Computed values

DFT (r2SCAN) predicts that hexagonal ScTiAl3C4 in P6_3mc has a G of 143.5 GPa and a modulus of elasticity of 343 GPa.